Calculated properties

Formula  Space group  Theory  Electronic heat capacity coefficient γ_el (r2SCAN functional) [mJ/(mol K²)]
Ti4GeSi3  P21/m  r2SCAN with the coupling to phonons  4.86
Li3MgSi4  C2  r2SCAN with the coupling to phonons  7.34
ScHf5C6  P4/mmm  r2SCAN with the coupling to phonons  7.47
TmTa5B12  #191  r2SCAN with the coupling to phonons  13.08
tantalum diboride  #166  r2SCAN with the coupling to phonons  2.47
YSc2Se3  P-3m1  r2SCAN with the coupling to phonons  17.28
YZr6NbN8  #225  r2SCAN with the coupling to phonons  25.80
Mg2AgB3  #164  r2SCAN with the coupling to phonons  4.11
Zr2Nb3C4O  #166  r2SCAN with the coupling to phonons  16.17
Na4Cl  #166  r2SCAN with the coupling to phonons  4.80